Computed values

## RhAl (rhodium aluminide) [No. 221], Cᵢ migration, under 1 bar each of CH4 and H2, as if the solution stayed dilute and no compound formed
r²SCAN + harmonic transition-state theory results
remark: not checked against measurements
log10 permeability in atoms/(m·s) at 100 °C: -51.5
log10 permeability in atoms/(m·s) at 400 °C: -16.1
log10 permeability in atoms/(m·s) at 800 °C: 0.5

## α-gallium oxide [No. 167], Sn_Ga
HSE06 hybrid DFT results
remark: this method missed its lab check
highest stable charge q: 1 e
lowest stable charge state q: 0.00 e

## zincblende cadmium sulfide, In_Cd, with the pure elements as reservoirs
HSE06 hybrid DFT results
remark: not checked against measurements
ΔH_f (E_F = E_VBM + E_g/2): -0.40 eV
ground-state defect charge for E_F − E_V = E_g/2: 1 e
defect formation energy at the valence band maximum (q = +1): -1.46 eV

## electron-induced ion-pair dissociation of gaseous InBr₃(C₂H₄) into C₂H₄⁺ and InBr₃⁻
r²SCAN-D4//ωB97X-D3(BJ) results
remark: not checked against measurements
thermochemical threshold at 0 K: 8.16 eV